{"compound": "4H-SiC", "space_group": "P63mc", "system": "F on C's site next to Sc on Si's site, in its lowest form at each charge", "method": "hybrid DFT (HSE06)", "remark": "its two charges lie on unlike sites or axes; a charge isn't stable at this strain; not checked against measurements", "Fermi level above EV at which the stable charge state changes between +1 and 0, with -2% biaxial strain in the (001) plane [eV]": 1.098}
{"compound": "β-Ga2O3", "space_group": "C2/m", "system": "Cl on O's site next to Zn on Ga's site, in its lowest form at each charge", "method": "hybrid DFT (HSE06)", "remark": "the supercell may bias an open shell's anisotropy; a charge isn't stable at this strain; not checked against measurements", "Fermi level above EV at which the stable charge state changes between +2 and +1, with -2% biaxial strain in the (001) plane [eV]": 0.535}
{"compound": "wurtzite GaN", "system": "point defect Ir_Ga, ground-state configuration in each charge state", "method": "hybrid DFT (HSE06)", "remark": "a doubtful electronic state; it may have changed its form; not checked against measurements", "Fermi level above EV at which the stable charge state changes between +1 and 0, with -2% biaxial strain in the (001) plane [eV]": 1.908}
{"compound": "alpha-Al2O3", "space_group": "R-3c", "system": "Ge on Al's site next to interstitial O, in its lowest form at each charge", "method": "hybrid DFT (HSE06)", "remark": "the pair may not be bound; it may have changed its form; not checked against measurements", "Fermi level above EV at which the stable charge state changes between +1 and -1, with -2% biaxial strain in the (001) plane [eV]": 3.821}
{"compound": "HfO₂", "space_group": "Pca2₁", "system": "Ta_Hf-Si_Hf pair, ground-state configuration in each charge state", "method": "hybrid DFT (HSE06)", "remark": "its two charges lie on unlike sites or axes; it may have changed its form; not checked against measurements", "Fermi level above EV at which the stable charge state changes between +1 and -1, with -2% biaxial strain in the (001) plane [eV]": 5.051}